DFT results

Task: estimate the rev-vdW-DF2 result for monoclinic MgSnO₂ [P2₁/m].
Answer: enthalpy of formation -1.99 eV/atom

Task: estimate the PBE+U result for rhombohedral GdCo₁₂B₆ [R3̄m].
Answer: enthalpy of formation -0.35 eV/atom

Q: What does DFT-PBEsol give for cubic Tl₂YAuCl₆ [Fm3̄m] (remark: doubtful: it includes the strain energy of another functional's geometry)?
A: The enthalpy of formation is -1.24 eV/atom.

Q: What does SCAN give for HfTaMoSi6 [P2] (remark: doubtful: it includes the strain energy of another functional's geometry)?
A: The enthalpy of formation is -0.41 eV/atom.

Q: What does rev-vdW-DF2 give for hexagonal PbMgS₂ [P6̄m2]?
A: The enthalpy of formation is -0.82 eV/atom.

Q: What does PET-MAD-S 1.6 (machine-learned potential) give for wurtzite AlSb?
A: The enthalpy of formation is -0.26 eV/atom.
As measured, AlSb (F-43m) has a formation enthalpy of -50.4 kJ/mol (298 K).

Q: What does PBE+D3(BJ) give for hexagonal WHfS₂Te₂ [P6̄m2]?
A: The enthalpy of formation is -0.66 eV/atom.

Task: estimate the DFT-PBE result for SnPbS2 [Imma].
Answer: enthalpy of formation -0.54 eV/atom

Q: What does PET-MAD-S 1.6 (machine-learned potential) give for hexagonal YNbSe₄ [P6̄m2] (remark: doubtful: it includes the strain energy of another functional's geometry)?
A: The enthalpy of formation is -1.06 eV/atom.

Task: estimate the DFT-PBEsol result for rhombohedral ordered Sc₀.₅In₀.₅N [R3̄m].
Answer: enthalpy of formation -1.18 eV/atom

Q: What does DFT-PBE give for Tb5Fe4Sb4 [R3m]?
A: The enthalpy of formation is -0.32 eV/atom.

Q: What does DFT-PBE give for ScNbO4 [P-4m2]?
A: The enthalpy of formation is -2.95 eV/atom.